[LAK on r2SCAN geometries] beta-Ga₂O₃ (C2/m) containing 1.6×10²¹ lanthanum atoms per cubic centimeter in place of 4.17% of its gallium atoms, uncharged dopants in a regular array, each next to 6 oxygen atoms, r2SCAN lattice as before doping, mirror-only site symmetry, SOC ignored (remark: not checked against measurements): calculated center of gravity of the in-gap impurity band relative to the valence-band maximum = 0.12 eV, calculated lower edge of the in-gap impurity band relative to the VBM = 0.06 eV, calculated E_max(in-gap impurity band) − Ev = 0.17 eV, proportion of in-gap impurity band states occupied by electrons = 100 %, weight of the in-gap impurity states on the La site = 7 %, contribution from the neighbours of La to the impurity band in the band gap = 53 %
[LAK on r2SCAN geometries] 1.56 at.% N-substituted Ge (Fd-3m, impurity density 6.8×10²⁰ cm⁻³), periodic charge-neutral doping, pristine r2SCAN lattice constants, SOC not included, using the L-valley conduction band edge (remark: not checked against measurements): calculated center of gravity of the in-gap impurity band relative to the valence-band maximum = 0.39 eV, calculated lower edge of the in-gap impurity band relative to the VBM = -0.03 eV, calculated E_max(in-gap impurity band) − Ev = 0.56 eV, proportion of in-gap impurity band states occupied by electrons = 50 %, weight of the in-gap impurity states on the N site = 11 %, contribution from the neighbours of N to the impurity band in the band gap = 30 %
[r²SCAN] ZnO:Sn (P63mc, [Sn] = 2.6×10²¹ cm⁻³, 6.25% of Zn sites), periodic dopants in charge state q = 0, undoped lattice parameters from r2SCAN, w/o SOC (remark: not checked against measurements): calculated center of gravity of the in-gap impurity band relative to the valence-band maximum = 1.16 eV, calculated lower edge of the in-gap impurity band relative to the VBM = 0.27 eV, calculated E_max(in-gap impurity band) − Ev = 1.42 eV, proportion of in-gap impurity band states occupied by electrons = 100 %, weight of the in-gap impurity states on the Sn site = 25 %, contribution from the neighbours of Sn to the impurity band in the band gap = 50 %
[LAK on r2SCAN geometries] Si (Fd-3m) with In on 1.85% of the Si sites (9.2×10²⁰ cm⁻³), periodic array of neutral dopants, at the undoped r2SCAN lattice, no spin-orbit coupling (remark: not checked against measurements; its carriers are neither clearly free nor bound; the valence band edge is ill-defined): calculated center of gravity of the in-gap impurity band relative to the valence-band maximum = 0.05 eV, calculated lower edge of the in-gap impurity band relative to the VBM = -0.15 eV, calculated E_max(in-gap impurity band) − Ev = 0.33 eV, proportion of in-gap impurity band states occupied by electrons = 64 %, weight of the in-gap impurity states on the In site = 17 %, contribution from the neighbours of In to the impurity band in the band gap = 25 %
[LAK on r2SCAN geometries] 4H polytype of SiC (P6₃mc) with phosphorus substituted for 6.25% of its carbon atoms (3.0×10²¹ dopants per cm³), ordered neutral h-site dopants, 4 Si neighbors, undoped-host lattice (r2SCAN), site sym. 3m, w/o SOC (remark: not checked against measurements; another form is close in energy, and other methods may prefer it; its carriers are neither clearly free nor bound): calculated center of gravity of the in-gap impurity band relative to the valence-band maximum = 2.20 eV, calculated lower edge of the in-gap impurity band relative to the VBM = 1.12 eV, calculated E_max(in-gap impurity band) − Ev = 2.78 eV, proportion of in-gap impurity band states occupied by electrons = 50 %, weight of the in-gap impurity states on the P site = 9 %, contribution from the neighbours of P to the impurity band in the band gap = 33 %
[TASK on r2SCAN geometries] SiGe (F-43m) with N on 3.7% of the Si sites (8.7×10²⁰ cm⁻³), ordered alloy, periodic array of neutral dopants, at the undoped r2SCAN lattice, no spin-orbit coupling (remark: not checked against measurements): calculated center of gravity of the in-gap impurity band relative to the valence-band maximum = 0.49 eV, calculated lower edge of the in-gap impurity band relative to the VBM = -0.08 eV, calculated E_max(in-gap impurity band) − Ev = 0.94 eV, proportion of in-gap impurity band states occupied by electrons = 50 %, weight of the in-gap impurity states on the N site = 16 %, contribution from the neighbours of N to the impurity band in the band gap = 39 %
[TASK on r2SCAN geometries] 4H-SiC (P63mc) with Ge on 1.56% of the C sites (7.6×10²⁰ cm⁻³), periodic array of neutral dopants, site beside 4 Si (quasi-cubic), at the undoped r2SCAN lattice, site symmetry 3m, no spin-orbit coupling (remark: not checked against measurements; another form is close in energy, and other methods may prefer it; the valence band edge is ill-defined): calculated center of gravity of the in-gap impurity band relative to the valence-band maximum = 0.26 eV, calculated lower edge of the in-gap impurity band relative to the VBM = -0.01 eV, calculated E_max(in-gap impurity band) − Ev = 0.45 eV, proportion of in-gap impurity band states occupied by electrons = 100 %, weight of the in-gap impurity states on the Ge site = 24 %, contribution from the neighbours of Ge to the impurity band in the band gap = 16 %
[HSE06 on r2SCAN geometries] InGaZnO4 (R3m) with Sb on 25% of the Ga sites (3.1×10²¹ cm⁻³), crystal with Ga and Zn in separate layers, periodic array of neutral dopants, at the undoped r2SCAN lattice, no spin-orbit coupling (remark: not checked against measurements): calculated center of gravity of the in-gap impurity band relative to the valence-band maximum = 2.06 eV, calculated lower edge of the in-gap impurity band relative to the VBM = 1.09 eV, calculated E_max(in-gap impurity band) − Ev = 2.35 eV, proportion of in-gap impurity band states occupied by electrons = 100 %, weight of the in-gap impurity states on the Sb site = 33 %, contribution from the neighbours of Sb to the impurity band in the band gap = 53 %